crystal, case, theory, remark, result
amorphous In2O3, "O atom (bonded to 4 In; 3.04 Å from the defect) at an O vacancy holding one H (charge +1; as H on metal; the missing O was bonded to 4 In; nearest metals In at 2.3 Å, In at 2.4 Å, In at 2.5 Å, In at 2.5 Å and In at 3.0 Å)", HSE06 on r2SCAN geometries, such values missed their lab check; a learned potential made the glass, quadrupole coupling C_Q of ¹⁷O 0.71 MHz
amorphous gallium-zinc oxide (5:1 Ga:Zn), "O atom (bonded to 2 Ga and 1 Zn; 3.08 Å from the defect) at an O vacancy (charge +2; the missing O was bonded to 3 Ga and 1 Zn; nearest metals Ga at 1.9 Å, Ga at 2.3 Å, Zn at 2.5 Å, Ga at 2.8 Å and Ga at 3.0 Å)", HSE06 on r2SCAN geometries, such values missed their lab check; a learned potential made the glass; includes a lasting rearrangement of the glass, quadrupole coupling C_Q of ¹⁷O 5.03 MHz
amorphous indium-gallium oxide (1:5 In:Ga), "O atom (bonded to 3 Ga; 3.82 Å from the defect) at interstitial H (charge +1; as a hydroxyl; nearest metals Ga at 2.3 Å, Ga at 2.5 Å, Ga at 2.7 Å, In at 2.9 Å and In at 3.1 Å)", HSE06 on r2SCAN geometries, such values missed their lab check; a learned potential made the glass, quadrupole coupling C_Q of ¹⁷O 5.18 MHz
low-density a-InGaZnO4 (ρ = 5.53 g/cm³), "O atom (bonded to 1 In and 2 Ga; to 1 In, 2 Ga and 1 Zn without the defect; 2.52 Å from the defect) at interstitial H (charge +1; as a hydroxyl; nearest metals In at 2.7 Å, In at 2.8 Å, In at 3.0 Å, Ga at 3.2 Å and Ga at 3.3 Å)", r2SCAN meta-GGA, such values missed their lab check; a learned potential made the glass; includes a lasting rearrangement of the glass, quadrupole coupling C_Q of ¹⁷O 6.14 MHz; field-gradient asymmetry η 0.25
amorphous indium-zinc oxide (2:1 In:Zn), "O atom (bonded to 1 In and 3 Zn; to 2 In and 2 Zn without the defect; 3.47 Å from the defect) at an O vacancy (charge 0; the missing O was bonded to 3 In; nearest metals In at 1.7 Å, In at 2.3 Å, In at 2.5 Å, In at 3.0 Å and In at 3.2 Å)", HSE06 on r2SCAN geometries, such values missed their lab check; a learned potential made the glass; the structure isn't a minimum in HSE06, quadrupole coupling C_Q of ¹⁷O 4.55 MHz
amorphous gallium-zinc oxide (1:2 Ga:Zn), "O atom (bonded to 2 Ga and 1 Zn; 3.69 Å from the defect) at an O vacancy holding one H (charge -1; as H on metal; the missing O was bonded to 4 Zn; nearest metals Zn at 1.8 Å, Zn at 1.8 Å, Zn at 2.0 Å, Zn at 2.2 Å and Ga at 3.1 Å)", LAK on r2SCAN geometries, "such values missed their lab check; a learned potential made the glass; it may ionize in a larger cell; metals trap two of the electrons, and in HSE06 such forms are almost never as stable as charge +1", quadrupole coupling C_Q of ¹⁷O 4.77 MHz
amorphous oxide with a metal composition of In:Ga:Zn = 1:4:1, "O atom (bonded to 1 In and 2 Ga; 3.00 Å from the defect) at an O vacancy (charge 0; the missing O was bonded to 3 Ga; nearest metals Ga at 1.5 Å, Ga at 1.7 Å, Ga at 2.5 Å, Ga at 3.3 Å and Ga at 3.5 Å)", r2SCAN meta-GGA, such values missed their lab check; a learned potential made the glass, quadrupole coupling C_Q of ¹⁷O 5.29 MHz; field-gradient asymmetry η 0.12
amorphous In-Ga oxide (In:Ga = 2:1), "O atom (bonded to 2 In and 1 Ga; 2.85 Å from the defect) at an O vacancy (charge +2; the missing O was bonded to 2 In and 1 Ga; nearest metals Ga at 2.0 Å, In at 2.3 Å, In at 2.5 Å, Ga at 2.7 Å and In at 3.0 Å)", HSE06 on r2SCAN geometries, such values missed their lab check; a learned potential made the glass, quadrupole coupling C_Q of ¹⁷O 5.29 MHz
amorphous indium-zinc oxide (1:3 In:Zn), "O atom (bonded to 1 In and 3 Zn; 3.00 Å from the defect) at an O vacancy with one H 3.4 Å away (charge -1; as H on metal; the missing O was bonded to 4 Zn; the metals nearest to the vacant site are In at 1.8 Å, Zn at 1.9 Å, Zn at 1.9 Å, Zn at 2.7 Å and Zn at 3.1 Å)", LAK on r2SCAN geometries, "such values missed their lab check; a learned potential made the glass; it may ionize in a larger cell; metals trap two of the electrons, and in HSE06 such forms are almost never as stable as charge +1", quadrupole coupling C_Q of ¹⁷O 2.06 MHz
amorphous In-Ga-Zn oxide (In:Ga:Zn = 1:3:2), "O atom (bonded to 1 In and 2 Ga; to 1 In, 2 Ga and 1 Zn without the defect; 3.78 Å from the defect) at an O vacancy with one H 3.9 Å away (charge -1; as H on metal; the missing O was bonded to 2 Ga and 1 Zn; the metals nearest to the vacant site are Zn at 1.2 Å, Ga at 1.8 Å, Ga at 2.2 Å, Zn at 3.1 Å and Zn at 3.6 Å)", LAK on r2SCAN geometries, "such values missed their lab check; a learned potential made the glass; metals trap two of the electrons, and in HSE06 such forms are almost never as stable as charge +1; includes a lasting rearrangement of the glass", quadrupole coupling C_Q of ¹⁷O 3.71 MHz
amorphous oxide with a metal composition of In:Ga:Zn = 3:2:1, "O atom (bonded to 2 In and 1 Ga; 3.78 Å from the defect) at interstitial H (charge -1; as H on metal; nearest metals Ga at 1.7 Å, In at 2.1 Å, In at 2.1 Å, In at 2.9 Å and Ga at 3.2 Å)", LAK on r2SCAN geometries, such values missed their lab check; a learned potential made the glass; usually not the lowest form at this charge, quadrupole coupling C_Q of ¹⁷O 1.68 MHz
amorphous indium-zinc oxide (1:1 In:Zn), "O atom (bonded to 1 In and 2 Zn; 2.84 Å from the defect) at an O vacancy holding one H (charge +1; as H on metal; the missing O was bonded to 1 In and 3 Zn; nearest metals In at 1.8 Å, Zn at 2.1 Å, Zn at 2.3 Å, Zn at 3.1 Å and Zn at 3.3 Å)", HSE06 on r2SCAN geometries, such values missed their lab check; a learned potential made the glass; includes a lasting rearrangement of the glass, quadrupole coupling C_Q of ¹⁷O 3.64 MHz